Relaxed structures from a DFT study of these cases:
- a Si dangling bond (backed by two O and one Si) with added NH2 near the interface of SiO2 on Si(001) (model 2)
- a Si dangling bond (backed by two O and one Si) near the interface of SiO2 on Si(001) (model 2)

They can include metastable forms and reference structures, such as a clean host or a free molecule. Learned potentials proposed many of the starting structures, and made any amorphous part.

A periodic cell (H7NO84Si167), relaxed in r2SCAN:
259
Lattice="12.1738 0 0 0 12.1738 0 0.0833 -0.0539 29.9199" pbc="T T T"
H 12.118 8.17 0.052
Si 9.064 6.94 0.203
Si 7.023 10.737 0.535
Si 4.103 5.237 0.659
O 7.846 7.921 0.658
Si 0.929 0.397 0.813
O 8.602 5.563 0.919
H 3.522 1.221 1.108
Si 10.058 2.998 1.089
O 3.855 6.787 1.051
Si 11.159 7.745 1.087
O 2.038 11.411 1.138
Si 4.907 1.75 1.213
Si 0.021 4.088 1.216
Si 10.903 11.633 1.255
Si 7.31 8.83 1.935
O 2.979 9.088 1.88
Si 6.141 0.042 2.207
Si 8.729 4.581 2.226
Si 1.128 2.324 2.293
Si 4.732 3.748 2.363
Si 3.533 7.638 2.409
Si 2.506 10.553 2.45
Si 9.915 1.139 2.479
Si 12.049 6.058 2.46
Si 10.987 9.644 2.461
Si 6.733 4.262 3.529
Si 5.58 7.988 3.501
Si 7.923 0.65 3.631
Si 9.025 9.176 3.616
Si 4.346 11.485 3.61
Si 2.952 2.994 3.675
Si 1.79 6.665 3.701
Si 10.267 5.448 3.817
Si 0.63 10.211 3.824
Si 11.642 1.801 3.871
Si 6.122 6.114 4.892
Si 3.671 1.152 4.972
Si 7.301 2.466 4.986
Si 2.385 4.826 5.047
Si 9.631 7.338 5.041
Si 4.931 9.702 5.011
Si 8.484 10.981 5.013
Si 0.042 12.095 5.126
Si 10.965 3.644 5.154
Si 1.214 8.418 5.165
Si 5.481 1.817 6.347
Si 4.284 5.467 6.305
Si 1.888 0.551 6.415
Si 9.105 3.021 6.422
Si 7.848 6.691 6.401
Si 11.493 7.875 6.43
Si 3.096 9.082 6.4
Si 6.697 10.347 6.401
Si 10.328 11.527 6.4
Si 0.61 4.258 6.483
Si 6.088 -0.001 7.735
Si 4.875 3.647 7.714
Si 3.672 7.259 7.743
Si 9.731 1.18 7.76
Si 1.243 2.386 7.769
Si 8.492 4.86 7.761
Si 12.134 6.076 7.815
Si 7.271 8.518 7.765
Si 10.93 9.716 7.778
Si 2.476 10.908 7.772
Si 7.912 0.57 9.11
Si 11.577 1.763 9.116
Si 3.061 3.025 9.114
Si 6.68 4.236 9.124
Si 1.825 6.702 9.119
Si 5.457 7.905 9.13
Si 9.1 9.107 9.123
Si 0.614 10.319 9.112
Si 4.286 11.558 9.119
Si 10.31 5.447 9.152
Si 3.662 1.19 10.492
Si 7.279 2.375 10.466
Si 10.934 3.583 10.461
Si 2.435 4.862 10.456
Si 6.091 6.086 10.473
Si 9.717 7.304 10.487
Si 1.218 8.523 10.505
Si 4.864 9.744 10.492
Si 8.518 10.932 10.491
Si 12.188 12.119 10.511
Si 9.108 2.943 11.814
Si 0.592 4.235 11.784
Si 4.267 5.471 11.816
Si 7.902 6.719 11.849
Si 6.688 10.355 11.846
Si 1.855 0.549 11.874
Si 5.476 1.777 11.87
Si 11.535 7.926 11.85
Si 3.037 9.172 11.866
Si 10.355 11.49 11.872
Si 1.239 2.425 13.134
Si 8.49 4.811 13.085
Si 12.115 6.056 13.123
Si 3.684 7.323 13.142
Si 9.7 1.118 13.216
Si 4.891 3.644 13.176
Si 7.343 8.586 13.223
Si 10.968 9.706 13.323
Si 6.028 12.113 13.271
Si 2.427 10.929 13.352
Si 11.591 1.78 14.447
Si 1.794 6.721 14.372
Si 3.066 3.026 14.498
Si 6.733 4.253 14.522
Si 10.26 5.415 14.455
Si 5.511 7.948 14.519
Si 7.862 0.498 14.613
Si 9.125 9.152 14.71
Si 0.59 10.33 14.761
Si 4.264 11.481 14.759
Si 2.524 4.967 15.694
Si 10.964 3.592 15.765
Si 6.344 6.183 15.815
Si 7.393 2.437 15.852
Si 9.392 7.095 15.866
Si 12.133 0.124 16.013
Si 3.652 1.269 15.955
Si 1.154 8.332 15.962
Si 4.867 9.553 16.138
Si 8.467 10.957 16.181
O 7.861 6.63 16.431
Si 0.585 4.485 16.956
Si 4.212 6.005 17.031
Si 11.475 7.289 17.118
Si 5.553 1.972 17.184
Si 9.351 2.606 17.181
Si 10.088 0.259 17.254
Si 1.776 0.891 17.332
Si 3.205 8.202 17.282
O 12.104 5.857 17.618
Si 6.749 9.903 17.605
O 5.299 3.298 18.095
O 6.026 0.807 18.203
H 2.142 11.942 18.233
Si 1.425 2.973 18.495
O 11.318 8.147 18.485
O 9.176 3.422 18.625
Si 4.238 4.364 18.696
O 2.988 8.512 18.888
O 2.859 3.566 19.017
Si 6.017 11.597 19.022
O 9.831 10.168 19.258
O 8.833 7.816 19.391
Si 7.258 8.292 19.42
Si 10.456 11.654 19.421
O 6.238 7.008 19.451
Si 10.223 8.638 19.545
O 4.516 11.39 19.617
O 0.45 2.878 19.788
O 12.028 11.651 19.873
O 4.808 4.886 20.116
Si 8.915 3.263 20.22
O 7.039 11.77 20.278
O 7.876 2.047 20.433
Si 2.939 8.315 20.494
Si 5.36 6.305 20.644
O 9.625 0.125 20.659
O 2.304 0.016 20.799
O 1.446 7.896 20.949
Si 8.1 0.56 21.009
O 10.3 2.907 20.971
O 8.255 4.543 20.967
O 4.086 7.265 20.984
O 10.971 8.623 20.968
N 6.995 8.995 20.951
Si 3.639 11.272 20.964
Si 11.883 2.728 21.206
O 3.259 9.725 21.204
H 7.536 9.79 21.247
Si 0.729 12.078 21.181
H 6.064 9.066 21.336
Si 12.194 7.877 21.719
O 0.132 1.278 21.783
O 11.725 6.335 21.789
O 6.267 5.941 21.943
O 4.541 11.714 22.223
O 0.147 3.819 22.296
Si 7.345 4.779 22.304
O 0.657 10.94 22.3
H 7.917 0.472 22.461
O 6.635 3.377 22.743
Si 12.019 5.257 22.943
O 0.103 8.594 23.181
O 8.244 5.227 23.582
Si 12.218 10.171 23.564
O 4.965 1.57 23.745
O 1.155 5.773 23.713
Si 4.588 0.006 23.765
O 10.709 10.723 23.786
O 10.818 5.272 24.006
Si 6.127 2.624 24.088
O 3.133 11.909 24.42
Si 9.423 4.777 24.605
O 5.703 11.386 24.609
O 9.533 3.16 24.713
O 7.325 1.821 24.843
O 8.2 10.637 24.752
O 5.608 6.35 24.947
O 6.319 8.874 24.944
O 0.963 10.461 24.874
O 3.242 5.2 25.005
Si 9.723 11.081 25.019
O 5.505 3.741 25.065
O 9.671 0.523 25.226
Si 1.659 5.388 25.184
Si 6.723 10.386 25.339
Si 8.835 1.899 25.439
Si 4.751 5.088 25.488
Si 2.384 10.961 25.488
O 0.98 3.962 25.602
Si 6.051 7.594 25.876
O 3.32 9.697 25.871
O 9.209 5.445 26.069
O 1.288 6.606 26.192
O 10.293 10.16 26.219
O 2.916 2.439 26.561
O 7.386 7.238 26.713
O 0.453 1.542 26.808
Si 1.38 2.897 26.764
O 4.862 7.899 26.929
O 2.145 11.733 26.884
O 8.781 2.222 27.019
O 6.671 10.535 26.969
O 4.735 5.148 27.105
H 3.627 2.647 27.178
Si 8.283 6.015 27.267
Si 3.733 8.989 27.278
O 12.017 8.49 27.486
Si 1.093 7.42 27.581
Si 11.121 9.859 27.564
Si 0.897 0.217 27.666
O 7.308 4.805 27.755
O 11.995 11.199 27.84
O 2.425 8.29 27.921
O 5.434 2.909 28.073
O 1.135 3.681 28.14
Si 5.773 4.502 28.146
O 5.505 0.287 28.258
O 4.417 10.049 28.309
Si 5.833 10.86 28.349
O 9.278 0.138 28.489
Si 8.878 1.708 28.532
O 9.155 6.583 28.514
O 0.92 6.27 28.727
O 10 9.771 28.756
Si 5.864 1.667 29.036
O 1.265 0.729 29.161
O 7.458 1.813 29.291
Si 1.308 4.777 29.293
O 9.881 2.632 29.398
O 5.489 5.119 29.603
Si 9.388 11.08 29.579
O 2.881 4.707 29.741

A periodic cell (H7NO84Si167), relaxed in r2SCAN:
259
Lattice="12.1738 0 0 0 12.1738 0 0.0833 -0.0539 29.9199" pbc="T T T"
H 12.126 8.171 0.055
Si 9.072 6.941 0.205
Si 7.028 10.737 0.538
Si 4.111 5.238 0.664
O 7.854 7.923 0.66
Si 0.937 0.397 0.814
O 8.609 5.565 0.922
H 3.53 1.222 1.111
Si 10.065 2.998 1.088
O 3.865 6.788 1.055
Si 11.167 7.746 1.09
O 2.046 11.411 1.141
Si 4.915 1.75 1.215
Si 0.028 4.088 1.218
Si 10.911 11.633 1.256
Si 7.317 8.831 1.938
O 2.987 9.089 1.883
Si 6.148 0.043 2.21
Si 8.737 4.58 2.227
Si 1.136 2.324 2.295
Si 4.739 3.748 2.367
Si 3.542 7.638 2.412
Si 9.923 1.14 2.479
Si 12.057 6.058 2.462
Si 10.995 9.645 2.464
Si 2.514 10.553 2.453
Si 6.741 4.262 3.531
Si 5.589 7.988 3.505
Si 7.931 0.65 3.633
Si 9.033 9.176 3.619
Si 4.354 11.485 3.614
Si 2.96 2.993 3.678
Si 1.798 6.665 3.703
Si 10.275 5.447 3.819
Si 0.637 10.211 3.827
Si 11.649 1.801 3.873
Si 6.131 6.114 4.895
Si 3.679 1.152 4.975
Si 7.31 2.466 4.989
Si 9.64 7.338 5.044
Si 4.94 9.702 5.015
Si 8.493 10.982 5.016
Si 2.393 4.826 5.05
Si 0.05 12.095 5.129
Si 10.974 3.643 5.157
Si 1.223 8.418 5.168
Si 5.489 1.817 6.35
Si 4.293 5.467 6.309
Si 1.896 0.551 6.418
Si 9.114 3.021 6.425
Si 7.857 6.691 6.404
Si 11.502 7.874 6.433
Si 3.104 9.082 6.403
Si 6.706 10.347 6.404
Si 10.336 11.527 6.403
Si 0.619 4.258 6.486
Si 6.098 -0.001 7.739
Si 4.884 3.647 7.717
Si 3.681 7.259 7.746
Si 9.74 1.179 7.763
Si 1.253 2.386 7.773
Si 8.502 4.86 7.765
Si 12.143 6.075 7.819
Si 7.281 8.518 7.768
Si 10.939 9.716 7.781
Si 2.485 10.907 7.776
Si 7.922 0.57 9.114
Si 11.587 1.763 9.12
Si 3.071 3.025 9.118
Si 6.69 4.235 9.127
Si 1.834 6.701 9.123
Si 5.466 7.904 9.133
Si 9.11 9.107 9.126
Si 0.623 10.319 9.116
Si 4.295 11.558 9.123
Si 10.319 5.446 9.156
Si 3.671 1.19 10.495
Si 7.289 2.375 10.47
Si 10.943 3.582 10.466
Si 2.445 4.862 10.46
Si 6.102 6.086 10.477
Si 9.728 7.303 10.491
Si 1.227 8.522 10.509
Si 4.873 9.744 10.494
Si 8.528 10.932 10.494
Si 12.198 12.119 10.515
Si 9.117 2.942 11.819
Si 0.601 4.234 11.787
Si 4.278 5.47 11.819
Si 6.698 10.354 11.849
Si 1.865 0.55 11.879
Si 5.486 1.777 11.874
Si 7.912 6.718 11.853
Si 11.545 7.925 11.856
Si 3.047 9.171 11.869
Si 10.365 11.49 11.875
Si 1.25 2.426 13.139
Si 8.501 4.811 13.09
Si 12.125 6.054 13.128
Si 3.695 7.323 13.146
Si 9.711 1.117 13.22
Si 4.902 3.645 13.18
Si 7.353 8.586 13.227
Si 10.978 9.707 13.327
Si 6.038 12.112 13.273
Si 2.438 10.928 13.355
Si 1.806 6.718 14.374
Si 11.602 1.781 14.453
Si 3.077 3.027 14.503
Si 6.743 4.255 14.527
Si 10.271 5.414 14.462
Si 5.523 7.946 14.524
Si 7.872 0.495 14.616
Si 9.135 9.151 14.715
Si 0.6 10.331 14.763
Si 4.275 11.48 14.762
Si 2.537 4.968 15.702
Si 10.975 3.591 15.774
Si 6.353 6.184 15.823
Si 7.405 2.435 15.852
Si 9.403 7.095 15.873
Si 12.145 0.125 16.018
Si 3.66 1.267 15.957
Si 1.164 8.331 15.958
Si 4.876 9.551 16.143
Si 8.479 10.956 16.188
O 7.87 6.635 16.436
Si 0.599 4.485 16.964
Si 4.222 6.011 17.043
Si 11.489 7.29 17.121
Si 5.562 1.974 17.18
Si 9.359 2.602 17.186
Si 10.1 0.257 17.256
Si 1.787 0.893 17.34
Si 3.21 8.207 17.282
O 12.117 5.858 17.622
Si 6.753 9.918 17.617
O 5.306 3.304 18.081
O 6.038 0.821 18.211
H 2.153 11.944 18.24
Si 1.44 2.976 18.506
O 11.34 8.154 18.483
O 9.171 3.411 18.633
Si 4.254 4.364 18.706
O 2.982 8.535 18.879
O 2.874 3.569 19.03
Si 6.008 11.609 19.025
O 9.841 10.159 19.248
O 8.851 7.787 19.349
O 6.312 6.964 19.448
Si 7.276 8.298 19.404
Si 10.467 11.643 19.418
Si 10.226 8.627 19.536
O 4.51 11.407 19.617
O 0.461 2.884 19.796
O 12.038 11.645 19.872
O 4.851 4.868 20.123
Si 8.917 3.258 20.229
O 7.04 11.77 20.281
O 7.881 2.042 20.457
Si 2.947 8.316 20.484
Si 5.379 6.309 20.622
O 9.633 0.12 20.652
O 2.311 0.014 20.809
O 4.082 7.239 20.936
O 1.452 7.89 20.939
N 6.914 9.046 20.89
Si 8.114 0.55 21.016
O 10.307 2.909 20.974
O 8.256 4.54 20.973
O 10.967 8.604 20.964
Si 3.645 11.263 20.97
H 7.12 10.01 21.086
Si 11.889 2.725 21.211
O 3.246 9.723 21.205
Si 0.736 12.074 21.182
Si 12.201 7.87 21.708
H 6.898 8.487 21.733
O 0.133 1.273 21.782
O 11.738 6.326 21.784
O 6.294 5.987 21.938
O 4.548 11.714 22.224
O 0.151 3.811 22.309
Si 7.345 4.792 22.305
O 0.655 10.937 22.3
H 7.933 0.447 22.467
O 6.613 3.404 22.746
Si 12.026 5.254 22.945
O 0.107 8.587 23.173
O 8.249 5.235 23.583
Si 12.222 10.162 23.561
O 4.969 1.57 23.746
O 1.162 5.77 23.716
Si 4.592 0.005 23.765
O 10.713 10.715 23.788
O 10.822 5.279 24.005
Si 6.123 2.631 24.088
O 3.136 11.908 24.42
Si 9.429 4.781 24.606
O 5.707 11.387 24.614
O 9.54 3.165 24.712
O 7.331 1.831 24.831
O 8.204 10.635 24.755
O 6.33 8.869 24.941
O 0.968 10.452 24.871
O 3.246 5.204 25.015
O 5.615 6.348 24.952
Si 9.728 11.081 25.019
O 5.503 3.738 25.078
O 9.673 0.525 25.218
Si 1.661 5.389 25.189
Si 6.727 10.386 25.34
Si 8.839 1.901 25.433
Si 4.754 5.089 25.497
Si 2.386 10.958 25.485
O 0.983 3.963 25.606
Si 6.056 7.594 25.88
O 3.326 9.697 25.871
O 9.213 5.447 26.07
O 1.287 6.608 26.194
O 10.296 10.166 26.223
O 2.921 2.438 26.561
O 7.391 7.239 26.717
O 0.457 1.543 26.813
Si 1.385 2.897 26.767
O 4.867 7.903 26.93
O 2.146 11.731 26.881
O 8.784 2.219 27.015
O 6.673 10.529 26.971
O 4.742 5.154 27.113
H 3.632 2.643 27.178
Si 8.288 6.015 27.271
Si 3.737 8.991 27.28
O 12.02 8.492 27.489
Si 1.096 7.422 27.584
Si 11.125 9.861 27.567
Si 0.902 0.216 27.667
O 7.315 4.805 27.758
O 11.998 11.2 27.845
O 2.43 8.291 27.921
O 5.438 2.91 28.076
O 1.145 3.681 28.143
Si 5.78 4.502 28.151
O 5.513 0.287 28.258
O 4.419 10.051 28.312
Si 5.837 10.859 28.352
O 9.283 0.138 28.49
Si 8.883 1.709 28.53
O 9.161 6.583 28.517
O 0.927 6.27 28.73
O 10.004 9.771 28.76
Si 5.87 1.667 29.038
O 1.275 0.727 29.162
O 7.464 1.815 29.291
Si 1.316 4.778 29.296
O 9.887 2.633 29.396
O 5.499 5.118 29.61
Si 9.393 11.081 29.581
O 2.888 4.71 29.745

A periodic cell (H7NO84Si167), relaxed in HSE06:
259
Lattice="12.1738 0 0 0 12.1738 0 0.0833 -0.0539 29.9199" pbc="T T T"
H 12.096 8.157 0.069
Si 9.045 6.94 0.23
Si 7.028 10.743 0.554
Si 4.11 5.255 0.685
O 7.833 7.92 0.694
Si 0.932 0.402 0.837
O 8.597 5.566 0.951
Si 10.053 3.006 1.11
O 3.899 6.803 1.091
Si 11.143 7.745 1.111
H 3.527 1.227 1.165
Si 4.915 1.754 1.244
Si 0.012 4.096 1.237
O 2.045 11.426 1.172
Si 10.911 11.636 1.284
O 2.987 9.099 1.907
Si 7.31 8.842 1.962
Si 6.153 0.048 2.228
Si 1.129 2.335 2.305
Si 8.735 4.587 2.255
Si 4.743 3.758 2.381
Si 3.546 7.654 2.436
Si 9.923 1.146 2.499
Si 12.045 6.065 2.482
Si 10.992 9.647 2.484
Si 2.514 10.561 2.474
Si 5.589 8.007 3.53
Si 6.739 4.269 3.552
Si 9.029 9.187 3.636
Si 4.357 11.494 3.628
Si 7.932 0.658 3.65
Si 2.958 3.003 3.683
Si 1.793 6.675 3.713
Si 10.271 5.456 3.84
Si 0.635 10.217 3.842
Si 11.649 1.812 3.885
Si 6.131 6.125 4.907
Si 3.679 1.163 4.98
Si 7.309 2.474 5.002
Si 4.94 9.717 5.034
Si 8.493 10.992 5.03
Si 2.392 4.835 5.055
Si 9.637 7.349 5.056
Si 0.049 12.104 5.136
Si 10.973 3.652 5.169
Si 1.222 8.425 5.179
Si 4.291 5.477 6.312
Si 1.896 0.561 6.42
Si 5.487 1.827 6.356
Si 9.114 3.029 6.433
Si 7.856 6.701 6.414
Si 11.5 7.884 6.44
Si 3.103 9.092 6.412
Si 6.707 10.36 6.416
Si 10.337 11.536 6.41
Si 0.62 4.268 6.492
Si 6.096 0.011 7.744
Si 4.883 3.658 7.718
Si 3.681 7.268 7.748
Si 9.741 1.189 7.766
Si 1.254 2.396 7.773
Si 8.502 4.869 7.768
Si 12.143 6.086 7.822
Si 7.28 8.529 7.774
Si 10.939 9.726 7.785
Si 2.484 10.919 7.777
Si 7.922 0.581 9.112
Si 11.588 1.773 9.117
Si 3.071 3.035 9.116
Si 6.689 4.245 9.125
Si 1.834 6.713 9.121
Si 5.465 7.915 9.132
Si 9.11 9.117 9.126
Si 0.623 10.33 9.115
Si 4.293 11.57 9.121
Si 10.319 5.456 9.156
Si 3.671 1.201 10.49
Si 7.289 2.385 10.464
Si 10.944 3.591 10.459
Si 2.446 4.873 10.453
Si 6.103 6.097 10.471
Si 9.728 7.314 10.487
Si 1.227 8.533 10.504
Si 4.872 9.755 10.487
Si 8.528 10.943 10.489
Si 12.199 12.13 10.51
Si 9.118 2.95 11.807
Si 0.602 4.245 11.775
Si 4.279 5.481 11.809
Si 7.912 6.729 11.845
Si 11.545 7.937 11.847
Si 6.696 10.367 11.837
Si 1.865 0.561 11.87
Si 5.486 1.787 11.866
Si 3.047 9.184 11.86
Si 10.365 11.5 11.865
Si 1.249 2.438 13.123
Si 8.502 4.818 13.073
Si 12.125 6.064 13.113
Si 3.698 7.336 13.131
Si 9.71 1.127 13.207
Si 4.904 3.656 13.165
Si 7.353 8.6 13.21
Si 10.98 9.72 13.315
Si 2.439 10.94 13.343
Si 6.036 12.122 13.262
Si 11.601 1.792 14.433
Si 10.272 5.419 14.44
Si 1.807 6.731 14.351
Si 3.077 3.039 14.481
Si 6.747 4.261 14.508
Si 5.524 7.962 14.506
Si 7.873 0.502 14.599
Si 9.132 9.166 14.694
Si 0.603 10.344 14.749
Si 4.274 11.491 14.75
Si 2.54 4.983 15.674
Si 7.405 2.439 15.832
Si 10.976 3.599 15.755
Si 6.361 6.197 15.792
Si 9.404 7.106 15.838
Si 3.658 1.283 15.936
Si 1.167 8.34 15.935
Si 12.15 0.141 15.996
Si 4.878 9.562 16.128
Si 8.477 10.967 16.169
O 7.875 6.648 16.401
Si 0.6 4.502 16.934
Si 4.23 6.027 17.002
Si 11.487 7.301 17.084
Si 10.103 0.267 17.226
Si 5.559 1.988 17.158
Si 9.357 2.607 17.162
Si 1.784 0.925 17.32
Si 3.21 8.212 17.256
O 12.108 5.87 17.58
Si 6.751 9.943 17.604
O 5.314 3.331 18.038
O 6.013 0.839 18.201
H 2.15 11.985 18.227
O 11.336 8.16 18.445
Si 1.449 3.012 18.484
O 9.159 3.408 18.609
Si 4.268 4.39 18.668
O 2.974 8.51 18.856
O 2.89 3.597 18.986
Si 6.002 11.633 19.018
O 9.872 10.171 19.218
O 8.856 7.812 19.326
O 6.32 6.992 19.434
Si 7.285 8.323 19.39
Si 10.479 11.658 19.389
Si 10.238 8.637 19.507
O 4.515 11.419 19.623
O 0.495 2.945 19.791
O 12.044 11.683 19.852
O 4.859 4.894 20.084
Si 8.926 3.267 20.208
O 7.039 11.792 20.267
O 7.895 2.055 20.456
Si 2.947 8.31 20.463
O 9.634 0.128 20.614
Si 5.39 6.325 20.601
O 2.312 0.018 20.804
O 10.327 2.925 20.927
O 4.094 7.251 20.92
O 1.46 7.876 20.932
O 10.984 8.604 20.929
N 6.937 9.069 20.876
Si 8.124 0.559 20.998
O 8.27 4.542 20.967
Si 3.639 11.263 20.965
H 7.117 10.039 21.058
Si 11.904 2.764 21.189
O 3.233 9.724 21.17
Si 0.736 12.104 21.166
Si 12.208 7.883 21.697
H 6.931 8.516 21.722
O 0.154 1.314 21.753
O 11.731 6.348 21.805
O 6.304 5.987 21.912
O 4.528 11.691 22.236
O 0.13 3.838 22.309
Si 7.35 4.794 22.291
O 0.623 10.983 22.293
H 7.956 0.444 22.448
O 6.611 3.413 22.734
Si 12.01 5.273 22.96
O 0.112 8.623 23.146
O 8.244 5.231 23.577
Si 12.217 10.191 23.552
O 4.986 1.562 23.724
O 1.141 5.777 23.741
Si 4.597 0.002 23.766
O 10.707 10.722 23.806
O 10.805 5.294 24.018
Si 6.117 2.643 24.073
O 3.152 11.923 24.444
Si 9.414 4.795 24.618
O 5.715 11.387 24.611
O 9.536 3.184 24.746
O 7.327 1.865 24.833
O 8.202 10.63 24.783
O 0.976 10.475 24.851
O 5.471 3.746 25.047
O 3.224 5.218 25.031
O 5.593 6.357 24.957
O 6.323 8.873 24.965
Si 9.722 11.091 25.033
O 9.652 0.535 25.216
Si 1.642 5.404 25.212
Si 8.829 1.915 25.446
Si 6.721 10.388 25.357
Si 4.735 5.094 25.492
Si 2.379 10.978 25.492
O 0.965 3.985 25.645
Si 6.032 7.596 25.893
O 3.303 9.716 25.898
O 9.183 5.47 26.075
O 1.271 6.627 26.209
O 10.298 10.19 26.242
O 2.9 2.443 26.562
O 7.355 7.235 26.743
Si 1.375 2.912 26.793
O 0.439 1.566 26.855
O 4.836 7.905 26.93
O 2.119 11.755 26.88
O 8.774 2.208 27.031
O 6.653 10.545 26.984
O 4.738 5.142 27.107
H 3.615 2.629 27.176
Si 8.262 6.018 27.288
Si 3.719 8.998 27.295
O 12.011 8.51 27.509
Si 1.081 7.436 27.599
Si 11.118 9.879 27.586
Si 0.89 0.231 27.689
O 7.298 4.799 27.768
O 2.414 8.299 27.938
O 11.992 11.213 27.868
O 5.415 2.907 28.097
O 1.173 3.692 28.176
Si 5.763 4.496 28.156
O 5.486 0.283 28.29
O 4.417 10.04 28.332
Si 5.825 10.861 28.37
O 9.283 0.153 28.531
O 9.125 6.583 28.541
Si 8.868 1.716 28.551
O 0.907 6.281 28.739
O 9.999 9.789 28.777
Si 5.849 1.665 29.057
O 1.27 0.724 29.186
O 7.442 1.809 29.296
Si 1.302 4.799 29.321
O 9.854 2.65 29.423
O 5.473 5.119 29.607
Si 9.392 11.091 29.608
O 2.861 4.753 29.803
